Si3N4, (0001)-oriented film, about 7 Å thick by GGA-PBEsol → electron affinity χ 3.79 eV
TiZrCN in P4/mmm, (1 1 0) surface, 6.7 Å film by GGA-PBEsol → average DOS within approximately ±0.2 eV of the Fermi level 0.299 states/eV per atom